Relaxed structures from a DFT study of these cases:
- a Si dangling bond (backed by two Si and one Ge, a centre of the Pb family) with added F near the interface of SiO2 on Si0.75Ge0.25(001) strained to Si
- a Si dangling bond (backed by two Si and one Ge, a centre of the Pb family) near the interface of SiO2 on Si0.75Ge0.25(001) strained to Si

They can include metastable forms and reference structures, such as a clean host or a free molecule. Learned potentials proposed many of the starting structures, and made any amorphous part.

A periodic cell (FGe20H5O69Si113), relaxed in r2SCAN:
208
Lattice="10.8886 0 0 0 10.8886 0 0.5327 0.1803 30.2467" pbc="T T T"
O 2.823 8.203 0.145
O 8.335 2.717 0.241
Si 4.417 4.116 0.636
Si 1.665 7.109 0.588
Si 3.942 9.326 0.622
Si 1.291 1.29 0.703
Si 7.464 7.386 0.748
Si 9.154 9.108 0.741
Si 7.261 1.572 0.758
Si 9.45 3.787 0.829
Si 2.823 5.421 1.833
Si 5.593 8.212 1.928
Si 2.839 0.05 1.958
Si 8.332 5.533 1.956
Si 0.109 8.213 1.959
Si 5.698 2.776 2.051
Si 8.307 10.858 2.087
Si 0.059 2.62 2.168
Si 4.218 6.782 3.243
Si 4.228 1.409 3.312
Si 1.513 4.081 3.306
Si 1.488 9.565 3.33
Si 7.015 4.16 3.388
Si 9.713 6.814 3.362
Si 6.865 9.559 3.393
Si 9.629 1.287 3.508
Si 2.889 8.18 4.636
Si 2.89 2.769 4.692
Ge 0.153 5.421 4.745
Ge 5.549 5.457 4.729
Si 8.312 8.197 4.693
Ge 5.522 0.03 4.773
Si 8.328 2.767 4.767
Ge 0.147 10.835 4.825
Ge 1.538 1.411 6.139
Si 4.205 4.084 6.134
Ge 1.553 6.843 6.109
Ge 6.963 6.849 6.128
Si 4.173 9.506 6.122
Ge 6.945 1.419 6.155
Si 9.677 4.073 6.165
Si 9.634 9.487 6.165
Si 0.144 2.746 7.543
Si 5.561 2.766 7.527
Si 8.321 5.444 7.51
Si 2.884 5.452 7.514
Si 0.134 8.163 7.508
Si 5.566 8.204 7.51
Si 2.862 10.88 7.51
Si 8.321 10.898 7.512
Si 4.207 1.381 8.848
Si 9.653 1.386 8.888
Si 1.528 4.092 8.883
Si 6.96 4.093 8.877
Si 4.22 6.832 8.877
Si 9.676 6.808 8.867
Si 1.492 9.525 8.864
Si 6.963 9.54 8.859
Si 2.889 2.736 10.237
Si 2.869 8.202 10.237
Si 8.33 8.179 10.214
Ge 5.587 10.92 10.22
Si 8.316 2.761 10.265
Ge 5.585 5.449 10.266
Ge 11.025 5.437 10.272
Ge 11 10.87 10.264
Ge 1.535 1.37 11.646
Si 4.224 4.064 11.648
Si 4.24 9.547 11.595
Ge 6.928 1.421 11.682
Si 9.66 4.085 11.679
Ge 1.528 6.843 11.682
Ge 7.002 6.833 11.669
Si 9.617 9.507 11.65
Si 11.033 2.729 13.009
Si 2.92 5.425 13.022
Si 5.591 8.23 12.977
Si 10.973 8.19 13.046
Si 8.247 10.847 13.01
Si 2.947 10.89 12.999
Si 5.556 2.791 13.111
Si 8.34 5.446 13.093
Si 9.592 1.365 14.273
Si 1.527 4.077 14.35
Si 4.353 6.793 14.318
Si 1.677 9.389 14.273
Si 6.876 9.54 14.433
Si 4.189 1.411 14.458
Si 6.967 4.122 14.49
Si 9.638 6.853 14.476
O 1.116 10.304 15.503
Si 8.32 2.672 15.739
Si 2.919 8.012 15.652
Si 2.923 2.868 15.833
Ge 11.046 5.422 15.754
Si 8.242 8.216 15.823
Ge 5.719 5.636 15.867
Ge 5.511 10.918 15.88
Si 10.695 0.264 15.966
Si 9.985 3.73 17.003
O 2.098 2.189 17.103
Si 4.08 4.5 17.069
Si 1.754 6.543 17.075
Si 3.944 9.538 17.07
Si 7.18 1.172 17.172
Si 9.268 9.796 17.174
Si 0.506 1.919 17.371
Ge 6.881 7.145 17.48
O 2.89 5.494 17.635
O 8.139 10.855 17.741
F 2.839 10.439 17.823
H 9.535 4.172 18.329
O 4.881 3.94 18.37
O 1.026 7.245 18.353
O 6.694 2.033 18.466
O 9.904 8.998 18.461
Si 5.311 8.547 18.639
O 11.124 1.32 18.85
Si 6.205 3.421 19.134
O 7.425 4.498 19.17
O 9.532 6.438 19.193
Si 10.581 7.689 19.153
Si 7.949 6.038 19.384
O 5.883 9.84 19.494
O 4.729 7.505 19.776
Si 10.843 1.256 20.42
O 5.74 3.136 20.637
O 11.042 8.134 20.638
O 9.247 1.15 20.749
O 7.707 6.348 20.974
Si 5.587 10.39 20.996
O 0.644 10.785 20.99
O 4.615 0.784 21.058
O 0.55 2.604 21.05
O 3.167 2.922 21.308
Si 4.519 7.647 21.385
Si 4.646 2.337 21.511
Si 10.906 9.424 21.607
O 6.987 10.839 21.642
O 1.535 4.951 21.693
O 2.996 7.236 21.726
O 4.861 9.179 21.802
Si 8.549 0.204 21.873
Si 1.709 3.332 21.889
O 9.319 9.667 21.869
O 5.486 6.663 22.216
Si 6.988 6.111 22.413
Si 2.3 6.058 22.587
O 6.976 4.547 22.857
O 5.174 2.533 23.032
O 0.772 9.143 23
O 8.736 0.917 23.304
O 1.486 2.843 23.408
O 3.461 5.237 23.363
O 7.677 6.965 23.607
O 1.337 6.69 23.712
Si 6.198 3.504 23.836
H 1.984 3.251 24.125
Si 0.645 8.067 24.193
O 9.995 7.752 24.481
Si 8.086 1.204 24.744
O 7.21 2.563 24.67
O 5.355 4.384 24.905
Si 3.926 5.124 24.896
Si 8.563 7.22 24.936
O 7.169 10.81 25.171
O 1.327 8.643 25.521
O 2.767 4.202 25.568
O 4.038 6.584 25.563
O 8.715 5.814 25.743
O 9.316 1.444 25.766
O 7.938 8.363 25.909
O 5.422 8.844 25.964
H 2.83 10.604 26.074
Si 6.873 9.559 26.164
O 0.755 2.705 26.412
Si 4.527 7.673 26.66
Si 2.134 9.455 26.661
Si 10.15 2.25 26.884
Si 2.037 3.576 26.865
O 9.346 3.623 27.225
Si 8.964 5.202 27.221
O 3.227 8.409 27.288
O 3.114 2.623 27.597
O 5.282 4.169 27.656
O 6.932 10.182 27.665
O 1.639 4.807 27.822
O 5.386 6.85 27.771
O 1.095 9.993 27.781
O 10.181 6.045 27.914
O 5.384 1.463 27.961
O 10.34 1.212 28.121
O 7.598 5.383 28.059
Si 4.574 2.83 28.255
Si 6.015 5.463 28.332
Si 6.159 0.248 28.718
Si 0.579 5.556 28.78
Si 11.02 10.79 28.805
O 9.918 9.759 29.408
O 1.373 6.764 29.504
O 5.097 10.219 29.528
H 7.718 7.335 29.559
O 7.225 0.95 29.702
O 4.436 3.118 29.845
O 10.919 4.478 29.842
O 5.768 5.378 29.939
H 2.345 2.414 29.959
O 0.956 0.356 30.115

A periodic cell (FGe20H5O69Si113), relaxed in r2SCAN:
208
Lattice="10.8886 0 0 0 10.8886 0 0.5327 0.1803 30.2467" pbc="T T T"
O 2.842 8.206 0.142
O 8.351 2.717 0.236
Si 4.438 4.117 0.619
Si 1.686 7.109 0.585
Si 3.961 9.328 0.621
Si 1.309 1.29 0.698
Si 7.279 1.568 0.75
Si 7.48 7.387 0.75
Si 9.173 9.11 0.742
Si 9.464 3.787 0.829
Si 2.846 5.422 1.828
Si 5.609 8.215 1.931
Si 2.854 0.051 1.959
Si 5.713 2.776 2.04
Si 8.347 5.534 1.958
Si 0.128 8.212 1.957
Si 8.325 10.861 2.088
Si 0.073 2.617 2.166
Si 4.233 6.786 3.246
Si 4.242 1.416 3.311
Si 1.529 4.085 3.3
Si 1.499 9.567 3.333
Si 7.026 4.161 3.385
Si 9.728 6.818 3.362
Si 6.881 9.564 3.395
Si 9.644 1.291 3.516
Si 2.902 8.186 4.64
Si 2.905 2.778 4.692
Ge 0.17 5.427 4.743
Ge 5.563 5.46 4.732
Si 8.328 8.202 4.696
Ge 5.538 0.039 4.774
Si 8.34 2.774 4.771
Ge 0.161 10.835 4.836
Ge 1.559 1.416 6.141
Si 4.217 4.093 6.142
Ge 1.562 6.852 6.113
Ge 6.977 6.855 6.13
Si 4.187 9.517 6.125
Ge 6.957 1.427 6.163
Si 9.69 4.085 6.165
Si 9.638 9.494 6.178
Si 0.152 2.747 7.534
Si 5.576 2.776 7.538
Si 2.894 5.464 7.523
Si 8.336 5.456 7.517
Si 0.145 8.173 7.518
Si 5.58 8.213 7.51
Si 2.894 10.899 7.523
Si 8.32 10.904 7.532
Si 4.243 1.393 8.882
Si 9.661 1.4 8.895
Si 1.536 4.085 8.872
Si 6.974 4.104 8.885
Si 9.682 6.822 8.882
Si 4.235 6.851 8.881
Si 1.508 9.549 8.859
Si 6.95 9.55 8.885
Si 2.902 2.752 10.245
Si 2.888 8.239 10.231
Si 8.332 8.204 10.23
Si 8.319 2.765 10.283
Ge 11.029 5.416 10.259
Ge 5.597 5.463 10.27
Ge 5.6 10.928 10.297
Ge 11.023 10.897 10.265
Ge 1.547 6.84 11.612
Si 9.633 9.546 11.646
Ge 1.553 1.393 11.666
Si 4.234 4.08 11.653
Si 9.663 4.084 11.691
Ge 7.001 6.852 11.679
Si 4.195 9.584 11.666
Ge 6.982 1.42 11.76
Si 10.972 8.148 12.946
Si 11.061 2.752 13.035
Si 2.942 5.494 12.995
Si 5.598 8.273 12.986
Si 5.524 2.774 13.127
Si 8.339 5.445 13.089
Si 2.868 10.907 13.116
Si 8.389 10.907 13.123
Si 1.536 4.169 14.304
Si 4.308 6.889 14.329
Si 1.454 9.42 14.303
Si 6.971 4.087 14.449
Si 9.678 6.865 14.419
Si 6.916 9.575 14.416
Si 4.149 1.432 14.548
Si 9.825 1.372 14.481
Si 2.858 8.132 15.684
Si 8.386 2.733 15.78
Si 2.869 3.012 15.829
Ge 11.059 5.474 15.772
Ge 5.723 5.64 15.79
Si 8.262 8.202 15.771
Si 11.06 10.659 15.787
Ge 5.577 10.941 15.906
O 1.43 0.134 16.824
Si 9.421 4.378 17.037
O 1.781 2.643 17.051
Si 4.136 4.539 17.062
Si 1.802 6.579 17.101
Si 4.083 9.508 17.065
Si 9.376 9.714 17.11
Si 7.292 1.176 17.17
Ge 7.02 6.98 17.411
O 2.978 5.561 17.645
O 8.347 10.891 17.632
Si 1.505 1.319 17.906
H 10.052 3.799 18.253
O 4.99 3.927 18.309
O 1.083 7.23 18.41
O 9.921 8.926 18.447
O 6.75 1.947 18.504
Si 5.406 8.511 18.632
O 11.026 1.353 18.757
F 2.723 1.056 18.875
Si 6.248 3.347 19.143
Si 10.628 7.662 19.19
O 7.508 4.37 19.275
O 9.619 6.39 19.302
Si 8.046 5.919 19.38
O 6.012 9.776 19.507
O 4.817 7.454 19.744
Si 10.786 1.281 20.364
O 5.686 3.086 20.614
O 9.206 1.169 20.723
O 11.082 8.163 20.659
O 7.711 6.304 20.944
O 0.62 10.821 20.927
O 4.621 0.721 21.044
O 0.535 2.623 20.959
Si 5.623 10.349 20.986
O 3.138 2.851 21.341
Si 4.561 7.599 21.347
Si 4.624 2.273 21.506
O 1.546 4.944 21.635
Si 10.919 9.466 21.598
O 3.027 7.205 21.653
O 6.986 10.84 21.678
O 4.895 9.129 21.772
Si 8.546 0.22 21.874
Si 1.675 3.326 21.853
O 9.331 9.693 21.856
O 5.5 6.611 22.204
Si 7.006 6.062 22.386
Si 2.303 6.057 22.529
O 6.982 4.496 22.83
O 5.174 2.483 23.02
O 0.787 9.216 22.997
O 8.757 0.941 23.297
O 3.436 5.23 23.337
O 1.37 2.867 23.368
O 1.332 6.727 23.625
O 7.697 6.915 23.581
Si 6.189 3.47 23.815
H 1.873 3.249 24.095
Si 0.651 8.093 24.151
O 9.998 7.776 24.426
Si 8.096 1.201 24.74
O 7.198 2.546 24.674
O 5.339 4.365 24.866
Si 3.916 5.117 24.865
Si 8.584 7.208 24.902
O 7.196 10.792 25.154
O 2.756 4.203 25.547
O 4.046 6.576 25.535
O 1.331 8.623 25.5
O 8.774 5.814 25.722
O 9.321 1.446 25.765
O 7.942 8.34 25.88
O 5.431 8.836 25.947
H 2.827 10.592 26.048
Si 6.887 9.543 26.147
O 0.77 2.695 26.405
Si 4.533 7.663 26.635
Si 2.135 9.442 26.639
Si 10.163 2.248 26.881
Si 2.051 3.57 26.855
O 9.368 3.625 27.222
Si 8.993 5.207 27.207
O 3.232 8.398 27.263
O 3.14 2.62 27.575
O 5.314 4.158 27.635
O 6.946 10.168 27.649
O 5.389 6.839 27.748
O 1.656 4.793 27.823
O 1.098 9.982 27.76
O 10.206 6.046 27.913
O 5.406 1.454 27.952
O 7.616 5.4 28.026
O 10.354 1.208 28.116
Si 4.598 2.825 28.237
Si 6.035 5.46 28.309
Si 6.182 0.238 28.708
Si 0.601 5.552 28.779
Si 11.039 10.785 28.795
O 9.938 9.761 29.41
O 1.399 6.76 29.499
O 5.121 10.215 29.527
H 7.732 7.336 29.561
O 7.251 0.941 29.69
O 4.455 3.121 29.826
O 10.936 4.481 29.846
O 5.792 5.374 29.917
H 2.366 2.426 29.966
O 0.993 0.355 30.092

A periodic cell (FGe20H5O69Si113), relaxed in r2SCAN:
208
Lattice="10.8886 0 0 0 10.8886 0 0.5327 0.1803 30.2467" pbc="T T T"
O 2.82 8.197 0.143
O 8.331 2.709 0.243
Si 4.414 4.124 0.633
Si 1.663 7.103 0.591
Si 3.943 9.32 0.612
Si 1.282 1.288 0.707
Si 7.455 7.378 0.744
Si 9.144 9.108 0.729
Si 7.251 1.569 0.76
Si 9.447 3.777 0.832
Si 2.813 5.414 1.84
Si 5.58 8.198 1.929
Si 2.824 0.035 1.956
Si 8.318 5.522 1.956
Si 0.093 8.201 1.954
Si 5.681 2.769 2.05
Si 8.286 10.845 2.087
Si 0.042 2.602 2.179
Si 4.208 1.397 3.314
Si 1.498 4.066 3.311
Si 4.201 6.772 3.252
Si 1.465 9.548 3.332
Si 6.996 4.148 3.392
Si 9.695 6.803 3.365
Si 6.846 9.544 3.398
Si 9.604 1.269 3.515
Si 2.858 8.161 4.644
Si 2.863 2.746 4.702
Ge 5.521 5.436 4.739
Si 8.284 8.175 4.701
Si 8.298 2.745 4.774
Ge 0.127 5.4 4.75
Ge 0.112 10.806 4.833
Ge 5.494 10.898 4.778
Ge 1.502 1.381 6.143
Si 4.175 4.06 6.148
Ge 1.521 6.821 6.121
Ge 6.931 6.827 6.139
Si 4.138 9.486 6.131
Ge 6.912 1.397 6.166
Si 9.647 4.047 6.171
Si 9.593 9.463 6.184
Si 5.527 2.737 7.545
Si 2.842 5.418 7.529
Si 8.282 5.41 7.517
Si 10.982 8.132 7.523
Si 5.52 8.173 7.52
Si 2.822 10.853 7.522
Si 8.265 10.867 7.537
Si 10.988 2.703 7.55
Si 4.159 1.358 8.864
Si 9.602 1.352 8.911
Si 1.482 4.043 8.889
Si 6.926 4.063 8.898
Si 4.181 6.795 8.893
Si 9.63 6.769 8.878
Si 1.452 9.493 8.878
Si 6.887 9.516 8.888
Si 8.264 8.137 10.21
Si 2.85 2.711 10.264
Si 8.26 2.72 10.3
Ge 5.543 5.411 10.29
Ge 10.965 5.368 10.274
Si 2.815 8.151 10.25
Ge 10.957 10.836 10.28
Ge 5.487 10.882 10.268
Si 9.561 9.448 11.634
Ge 1.491 1.343 11.665
Ge 6.838 1.393 11.712
Si 4.185 4.036 11.692
Si 9.611 4.039 11.72
Ge 1.485 6.752 11.668
Ge 6.949 6.806 11.694
Si 4.128 9.503 11.654
Si 11.017 2.701 13.05
Si 10.885 8.05 12.985
Si 5.53 8.208 12.999
Si 8.186 10.799 12.974
Si 2.888 5.402 13.075
Si 8.271 5.4 13.12
Si 2.782 10.804 13.079
Si 5.456 2.734 13.185
Si 9.561 1.273 14.23
Si 1.341 9.367 14.31
Si 1.532 4.038 14.422
Si 4.248 6.861 14.382
Si 6.849 9.51 14.432
Si 4.065 1.295 14.496
Si 6.894 4.11 14.531
Si 9.602 6.783 14.506
Si 10.801 10.698 15.565
Si 8.349 2.651 15.679
Si 2.776 8.13 15.694
Ge 11.057 5.405 15.82
Si 8.248 8.223 15.82
Si 2.768 2.645 15.945
Ge 5.724 5.744 15.9
Ge 5.539 10.915 15.885
O 1.034 0.788 16.244
O 4.018 3.284 16.788
Si 10.075 3.583 16.955
Si 7.23 1.221 17.13
Si 1.788 6.562 17.128
Si 3.97 9.563 17.084
Si 9.335 9.796 17.124
Si 0.928 2.036 17.293
Si 4.321 4.734 17.42
Ge 6.969 7.158 17.526
O 2.937 5.544 17.736
O 8.286 10.956 17.673
F 2.987 10.554 17.904
H 9.692 3.914 18.338
O 6.689 2.169 18.353
O 1.101 7.316 18.395
O 9.944 9.036 18.451
Si 5.363 8.559 18.624
O 0.52 1.331 18.718
O 5.173 4.423 18.761
Si 6.424 3.503 19.235
O 9.649 6.473 19.216
Si 10.65 7.757 19.172
O 7.74 4.456 19.286
Si 8.088 6.046 19.429
O 5.887 9.907 19.426
O 4.797 7.549 19.794
Si 11.056 1.313 20.292
O 9.455 1.258 20.648
O 6.027 3.016 20.706
O 11.102 8.216 20.653
O 0.789 2.67 20.881
Si 5.697 10.446 20.948
O 0.803 10.842 20.929
O 7.798 6.4 21.002
O 4.68 0.799 21.116
O 3.385 3.055 21.207
Si 4.635 7.702 21.404
O 7.137 10.959 21.434
Si 4.8 2.362 21.524
O 1.684 5.03 21.609
Si 11.017 9.527 21.599
Si 8.675 0.358 21.768
Si 1.901 3.413 21.771
O 3.102 7.35 21.772
O 5.076 9.213 21.807
O 9.443 9.826 21.857
O 5.562 6.673 22.224
Si 7.072 6.152 22.436
Si 2.382 6.136 22.562
O 7.059 4.592 22.898
O 0.849 9.23 23.006
O 5.232 2.591 23.069
O 8.724 1.087 23.205
O 1.655 2.872 23.271
O 3.508 5.3 23.371
O 1.354 6.74 23.644
O 7.751 7.027 23.616
Si 6.255 3.563 23.873
H 2.1 3.28 24.021
Si 0.71 8.123 24.173
O 10.063 7.822 24.497
Si 8.124 1.252 24.691
O 7.243 2.612 24.726
O 5.402 4.457 24.921
Si 3.958 5.172 24.906
Si 8.633 7.275 24.949
O 7.237 10.827 25.101
O 1.43 8.657 25.499
O 2.803 4.229 25.555
O 4.044 6.628 25.582
O 9.375 1.449 25.697
O 8.77 5.86 25.742
O 7.999 8.411 25.922
O 5.477 8.862 25.934
Si 6.918 9.601 26.129
H 2.842 10.669 26.105
O 0.781 2.716 26.359
Si 4.572 7.715 26.661
Si 2.175 9.489 26.666
Si 10.18 2.255 26.837
Si 2.05 3.592 26.836
O 9.372 3.627 27.18
Si 8.98 5.205 27.21
O 3.293 8.475 27.302
O 3.11 2.634 27.585
O 6.943 10.242 27.623
O 5.266 4.189 27.652
O 1.627 4.807 27.802
O 5.425 6.874 27.767
O 1.094 9.977 27.77
O 10.177 6.042 27.942
O 5.371 1.476 27.966
O 7.601 5.36 28.031
O 10.358 1.214 28.074
Si 4.564 2.846 28.251
Si 6.024 5.471 28.324
Si 6.157 0.261 28.707
Si 0.582 5.543 28.787
Si 11.022 10.793 28.783
O 9.912 9.775 29.399
O 1.384 6.749 29.504
O 5.115 10.205 29.517
H 7.705 7.324 29.556
O 7.22 0.957 29.697
O 4.424 3.134 29.84
O 10.931 4.462 29.852
O 5.776 5.381 29.932
H 2.348 2.431 29.988
O 0.959 0.369 30.088
